Computed values

The (111) surface of antifluorite Li2S (space group Fm-3m) was studied in r²SCAN, where its surface energy equals 0.39 J/m².
Within r²SCAN, MnMgTe<sub>2</sub>(1 0 3) surface (space group I-42d) is found to have a surface energy of 0.51 J/m².
Within r²SCAN, the (100) surface of Y2PtZn (space group P21/m) is found to have a surface energy of 0.98 J/m².
Within r²SCAN, alpha-Nb<sub>2</sub>C(0 0 1) surface (space group Pnma) is found to have a surface energy of 3.21 J/m².
Within r²SCAN, the (11-22) surface of ScNi5 (space group P6/mmm) is found to have a surface energy of 2.28 J/m².
Al<sub>5</sub>As<sub>3</sub>S<sub>3</sub>(1 1 0) surface (space group Pmm2) was studied in r²SCAN, where its surface energy equals 0.89 J/m².
The (211) surface of PaN (space group Fm-3m) was studied in r²SCAN, where its surface energy equals 2.21 J/m².
Cu3Au-type Pt<sub>3</sub>V(2 2 1) surface was studied in r²SCAN, where its surface energy equals 2.17 J/m².
The (011) surface of Ti3Mo3B4 (space group Amm2) was studied in r²SCAN, where its surface energy equals 3.58 J/m².
Within r²SCAN, ZrCu<sub>4</sub>Se<sub>4</sub>(1 1 2) surface (space group I-42m) is found to have a surface energy of 0.53 J/m².
Within r²SCAN, Zn<sub>2</sub>PdLi<sub>6</sub>(21-31) surface (space group R-3m) is found to have a surface energy of 0.69 J/m².
Within r²SCAN, rhombohedral Al<sub>8</sub>Mn<sub>5</sub>(11-20) surface is found to have a surface energy of 1.36 J/m².
Within r²SCAN, Ga<sub>5</sub>Ni<sub>3</sub>Sc<sub>2</sub>(0 6 1) surface (space group Cmc2<sub>1</sub>) (without spin polarization) is found to have a surface energy of 1.46 J/m².
Th<sub>3</sub>B<sub>2</sub>C<sub>3</sub>(1 1 0) surface (space group P2/m) was studied in r²SCAN, where its surface energy equals 1.12 J/m².
GaCr<sub>5</sub>(0 1 0) surface (space group Cmmm) was studied in r²SCAN, where its surface energy equals 2.15 J/m².
Within r²SCAN, AlTi<sub>2</sub>N(20-21) surface (space group P6<sub>3</sub>/mmc) is found to have a surface energy of 2.00 J/m².
Within r2SCAN+rVV10, CaPo(1 0 0) surface (space group Fm-3m) is found to have a surface energy of 0.42 J/m².
The (0001) surface of TaCu2 (space group P6/mmm) was studied in r²SCAN, where its surface energy equals 2.53 J/m².
Within r2SCAN+rVV10, the (0 1 0) surface of realgar (As<sub>4</sub>S<sub>4</sub>) is found to have a surface energy of 0.17 J/m².
P<sub>4</sub>Se<sub>5</sub>(3 0 1) surface (space group Pna2<sub>1</sub>) was studied in r2SCAN+D4 (remark: perhaps lowered by a distortion), where its surface energy equals 0.10 J/m².
ordered Sr<sub>0.75</sub>Ca<sub>0.25</sub>O(1 1 0) surface (space group Pm-3m) was studied in r²SCAN, where its surface energy equals 0.94 J/m².
In experiments on ZrO2 (monoclinic, P21/c), the mean surface energy is 2.9 J/m² (surface enthalpy, hydrated surface, averaged over facets, calorimetry on nanoparticles). cubic ZrO<sub>2</sub>(3 3 1) surface (space group Fm-3m) was studied in r²SCAN, where its surface energy equals 1.23 J/m².
Within r²SCAN, half-Heusler RuVSb(1 0 0) surface (space group F-43m) is found to have a surface energy of 1.94 J/m².
ordered CuTe<sub>0.75</sub>S<sub>0.25</sub>(0 0 1) surface (space group Pmm2) was studied in r2SCAN+rVV10, where its surface energy equals 0.24 J/m².